With r²SCAN, we obtain for rock-salt terbium monoantimonide an a* − b* of -0.1.
Calculations on Ti6Ga2C (P-3m1) with r²SCAN yield an a* − b* of 0.7.
Calculations on Mg4Pt2GaGe (P-6m2) with r²SCAN yield an a* − b* of -3.1.
With r²SCAN, we obtain for ErFeSi (P4/nmm) an a* − b* of -0.2.
With r²SCAN, we obtain for Zr5Bi (R32) an a* − b* of -1.6.
Calculations on MgNbFe4 (F-43m) with r²SCAN yield an a* − b* of -3.5.
Calculations on yttrium disilicide (P6/mmm) with r²SCAN yield an a* − b* of -3.7.
With GGA-PBEsol, we obtain for Sc7In3 (Immm) (wavelength: 633, thickness: 10) an a* − b* of -0.2.
Calculations on CaSc3Ni8 (R3m) with r²SCAN yield an a* − b* of -7.2.
With r²SCAN, we obtain for Pu2ZnGa3 (P6/mmm) an a* − b* of 2.8.
With r2SCAN+rVV10, we obtain for SrIn2Sn2 (P-3m1) an a* − b* of -0.2.
Calculations on HfTi4N4 (I4/m) with r²SCAN yield an a* − b* of -13.6.
With r²SCAN, we obtain for Fe6CoSi (P4/mmm) an a* − b* of -4.4.
Calculations on La2Te (I4/mmm) (wavelength: 633, thickness: 10) with GGA-PBEsol yield an a* − b* of -25.1.
Calculations on HfNbN2 (P4/mmm) with r²SCAN yield an a* − b* of -10.3.
Calculations on Y4ZnTe3 (Cmcm) (wavelength: 633, thickness: 10) with r2SCAN+rVV10 yield an a* − b* of -3.7.